DFT results

Crystal; Symmetry; Functional; Volume [Å³ per atom]
ZnSb2F8; C2/m, monoclinic; r²SCAN+rVV10; 14.1